Computed values

When the gas-phase reaction ZnCl(NEt2) → ZnCl(NHEt) + C2H4 is calculated with ωB97M(2)//PBE0-D3(BJ) (remark: not checked against measurements), the ΔrH(298 K) is 86.7 kJ mol⁻¹.

We ran r2SCAN+rVV10//rev-vdW-DF2 on the reaction MoH2Cp2* + H* → MoHCp2* + H2* on Si-terminated hexagonal MoSi2(10-11) (remark: the same calculation in rev-vdW-DF2 missed its lab check) and found that its E_act vs. separately adsorbed reactants is 0.89 eV.

When the reaction [C2H3O2]* + HfCl4 → Cl* + [C2H3O2]HfCl3* at a full inhibitor layer of acetic acid (bound by AcOH + OH* → C2H3O2* + H2O; 4.1 per nm²), less one molecule per cell, on a-TiO2 (4.1 OH/nm²) (1.46 nm² surface unit cell, gas-phase pressure of 10 Pa) is calculated with transition-state theory on r2SCAN+rVV10 (remark: not checked against measurements; one patch of a glass that a learned potential made; with estimated vibrations), the log10 of the forward prefactor in s⁻¹ at 250 °C, with the adsorbed state as the initial state is 13.1 and the log10 of the first-order rate constant for reaction of the adsorbed species, in s⁻¹, at 250 °C is 4.5.

We ran r2SCAN-D4//ωB97X-D3(BJ) on gaseous YCp3 (name: tris(cyclopentadienyl)yttrium) (remark: not checked against measurements; more diffuse functions might bind the anion more) and found that its adiabatic electron affinity (EA_a) is 0.48 eV and its negative-ion vertical detachment energy is 0.40 eV.